Calculated properties

Compound  Space group  Case  Theory  Remark  Magnetic moment [Bohr magnetons per atom]
YUO$_4$  P4/mmm  +1.6% (001) biaxial strain  GGA-PBEsol  -  0.17
Tm$_2$PdPtSb$_2$  P$\bar{4}$m2  -  GGA-PBEsol  -  0.53
MnRhIr$_6$  Fmmm  -  r²SCAN  -  0.37
UBi  Fm$\bar{3}$m  -  HISS  -  1.50
Mn$_4$HgO$_5$  I4/m  (001)-layered antiferromagnetic order  PBEsol+SOC  -  0.00
RhCo$_3$Ag$_3$Au  P$\bar{4}$m2  -  GGA-PBEsol  -  0.77
MnMo$_7$  P4/mmm  +1.6% biaxial strain in (100), no Poisson relaxation  r²SCAN  -  0.27
KNp$_2$Te$_6$  Immm  +1% (001) biaxial strain  vdW-DF2  doubtful: the k-mesh, or the interpolation on it, may be too coarse  0.70
Li$_2$MnCl$_4$  I$\bar{4}$2m  parallel magnetic moments  MS0  -  0.71
TiAlCr$_2$N$_4$  Pmm2  pressure: 4.5 GPa  r²SCAN  -  0.63
MnCr$_6$Al$_5$  Cmmm  -  SCAN+rVV10  doubtful: the run may have ended in a false, metastable or unconverged electronic or spin state  1.43
Pd$_7$Ni  Fm$\bar{3}$m  ferromagnetic  r²SCAN  doubtful  0.42
CoNiInSb  Pmma  -  r²SCAN  -  0.25
Ir$_3$Co$_2$  I4/mmm  -  MS-B86bl  -  0.56
Gd₂AgPtAl₈Ge₄  C2/m, no. 12  -  GGA-PBEsol  -  0.88
VSnS$_2$Se$_2$  Pm  -  r2SCAN+rVV10  -  0.15
Ti$_3$Se$_4$  C2/m  +1.5% [001] uniaxial strain, lateral dimensions fixed  GGA-PBEsol  -  0.02
Mn$_2$NiAl$_3$  P4/mmm  -  r²SCAN  -  0.90
C10H10FeN4O10  P-1  -  rVV10  -  0.11
Pt$_4$NiCu$_3$  P4/mmm  +1.5% uniaxial strain parallel to [100]  r²SCAN  -  0.24
CoInAlSe4  I-4  -  vdW-DF-cx+U  -  0.43
RhPt5Ni4  P4/mmm  -  SOGGA  -  0.41
Pt$_2$Ni$_9$Ge  P4/mmm  -  BEEF-vdW  -  0.34
Y$_2$FeC  Immm  -0.5% (001) biaxial strain  GGA-PBEsol  -  0.19